Computed values

hexagonal intermetallic ZrAgAl(11-20) surface [P-6m2], 6.7 Å slab; DFT-PBEsol; density of states within about 0.2 eV of the Fermi level: 0.901 states/eV per atom
monoclinic HfPt3S3Se5 [Cm], neutral platinum-site vacancy (V_Pt) (site 2 of 3), pure-element reservoirs, 24-atom supercell; rVV10 (remark: doubtful: it relaxed to a cell whose proportions differ from the given one's by over 8%); defect formation energy: 3.14 eV